Simulation summary

crystal & case & theory & remark & ΔG‡ at 80 °C (maximum rise in G from the reactants or any prior minimum) [kJ/mol] & common logarithm of the transition-state theory (TST) rate per bond per second in 1 molar etchant at 80 °C & ΔG‡ at 160 °C (maximum rise in G from the reactants or any prior minimum) [kJ/mol] & common logarithm of the transition-state theory (TST) rate per bond per second in 1 molar etchant at 160 °C \\
\hline
GeH(SiH$_3$)(OH)–SiH$_3$ + H$_3$O⁺(aq) (Ge–Si acid hydrolysis, SiGe cluster model) & with 3 extra water molecules treated explicitly, 1 mol L⁻¹ etchant, direct pathway involving no adduct & ωB97M-V/SMD//B3LYP-D4 & this method missed its lab check; the change with temperature is unreliable; a structure keeps a stray imaginary mode; probably too high, as the hydronium must stay beside the bond; ωB97M-V's barriers for Ge and SiGe are far above those from measured etch rates & 194.9 & -16.0 & 209.8 & -12.3 \\